{"formula": "4H-silicon carbide", "case": "Nb_{C}, polytype 4H, site C(k), defect charge +1, Nb off-site after relaxation, defect density 1e20 cm^-3, scattering by free carriers excluded, direction-averaged", "xc": "PBEsol (partly with r²SCAN force constants) + T-matrix and Boltzmann transport", "remark": "the same calculation in r2SCAN missed its lab check on dopants that give free carriers; the defect's scattering is probably a little low; from a small supercell, whose images affect the defect strongly", "lattice thermal conductivity at 300 K with defect scattering from force-constant changes only [W/(m·K)]": 191}